1. rutile SnO2 (P4_2/mnm), Y dopant on a Sn site (Y_{Sn}), charge 0, spin 1/2, about Cs symmetry, nucleus: Sn with 6 O at 2.03 to 2.08 Å, 4.96 Å from the atom with the most spin, mean of 2 alike: HSE06 hybrid DFT (remark: the isotropic part lacks core polarization) isotropic ¹¹⁹Sn hyperfine coupling a 12.4 MHz, axial ¹¹⁹Sn hyperfine coupling b (A∥ = a + 2b) -0.70 MHz